formula	symmetry	system	theory	mean distance from C to 3 Al neighbours (for the defect's C) [Å]
wurtzite AlN	P63mc	C on N's site next to Ga on Al's site, charge -1, C3v symmetry	HSE06 at r²SCAN's lattice	1.889